Simulation summary

AgGe2AsSe6 in C2/c, at 300 K by r²SCAN+rVV10 -> lattice thermal conductivity (a) 0.47 W/(m K), lattice thermal conductivity (b) 0.28 W/(m K), lattice thermal conductivity (c) 0.59 W/(m K)
ordered Ba0.25Sr0.75S in Cmmm, at 300 K by r²SCAN+rVV10 -> lattice thermal conductivity 6.9 W/(m K), isotopically pure lattice thermal conductivity 6.9 W/(m K), lattice thermal conductivity in 100 nm grains 3.7 W/(m K), lattice thermal diffusivity 5.0 mm²/s, isochoric heat capacity 1.38 MJ/(m³ K), heat capacity weighted anharmonic linewidth percent of frequency 1.3
PtSnSe4 in P2/m, at 600 K by r²SCAN+rVV10 -> lattice thermal conductivity (a) 8.7 W/(m K), lattice thermal conductivity (b) 10 W/(m K), lattice thermal conductivity (c) 0.71 W/(m K)
Sr2MgAs2 in Cmc2_1, at 300 K by r²SCAN+rVV10 -> lattice thermal conductivity (a) 3.5 W/(m K), lattice thermal conductivity (b) 2.0 W/(m K), lattice thermal conductivity (c) 2.8 W/(m K)
Ca2Mo3O8 in P6_3mc, at 600 K by r²SCAN+U -> lattice thermal conductivity (a) 3.9 W/(m K), lattice thermal conductivity (b) 3.9 W/(m K), lattice thermal conductivity (c) 2.4 W/(m K)
LuCuO2 in R-3m, at 600 K by r²SCAN -> lattice thermal conductivity (a) 7.9 W/(m K), lattice thermal conductivity (b) 7.9 W/(m K), lattice thermal conductivity (c) 9.1 W/(m K)
FeTaO4 in P2/c, at 600 K by r²SCAN+U -> lattice thermal conductivity 4.6 W/(m K), isotopically pure lattice thermal conductivity 4.6 W/(m K), lattice thermal conductivity in 100 nm grains 3.6 W/(m K), lattice thermal diffusivity 1.3 mm²/s, isochoric heat capacity 3.49 MJ/(m³ K), heat capacity weighted anharmonic linewidth percent of frequency 4.2
MnThTe3 in Cmcm, at 300 K by r²SCAN+rVV10 -> lattice thermal conductivity (a) 1.2 W/(m K), lattice thermal conductivity (b) 0.71 W/(m K), lattice thermal conductivity (c) 1.5 W/(m K)